Q: What does PBE0-D3(BJ) give for the gas-phase reaction GaCl2(NHiPr) → GaHCl2 + HN=CMe2 (remark: not checked against measurements)?
A: The activation enthalpy at 298 K (one step) is 140.1 kJ/mol and the activation entropy at 298 K and 1 bar (one step) is -12 J/(mol K).